Calculated properties

Crystal  Symmetry  System  Method  Remark  Result  measured
HfSeS  P3m1  Al at the Hf position (site 1 of 2), 1 of 8 replaced  GGA-PBE  doubtful: it includes the strain energy of another functional's geometry  substitutional energy 3.0 eV  -
cuprite (Cu2O)  -  (1 1 1)-oriented surface, slab thickness = 9.8 Å  GGA-PBEsol  -  CBM depth below vacuum 4.3 eV  Cu2O (cuprite, Pn-3m): electron affinity = 3.3 eV (approximate)
TiPtSi2  Pmn21  -  GGA-PBEsol  -  near-Fermi-level density of states (DOS, window half-width ≈ 0.2 eV) 0.438 states/eV per atom  -
GeS2  -  two-dimensional (2D) nanosheet  HSE06 hybrid DFT  -  CBM depth below vacuum 3.9 eV  -
Zn3Al2SnO8  Cm  neutral H at an interstitial site, 28-atom supercell, referenced to the pure elements  r2SCAN meta-GGA  -  energy of formation 1.8 eV  -
NbWS2Se2  P3m1  neutral Se antisite on the W site, supercell of 24 atoms  PBE+D3(BJ)  -  mean outward NN displacement Δr around the defect 0.103 Å; max. displacement of host atoms 0.177 Å  -
RhCoAl2  P4/mmm  Mn at the Rh position, 1 of 8 replaced  GGA-PBE  -  near-Fermi-level density of states (DOS, window half-width ≈ 0.4 eV) 0.394 states/eV per atom  -
BaSrZrTiO6  I-4  -  r2SCAN+rVV10  doubtful: it includes the strain energy of another functional's geometry  enthalpy of mixing ΔH_mix from the I-42m end members BaSrZr2O6 and BaSrTi2O6 3.827 meV atom⁻¹  -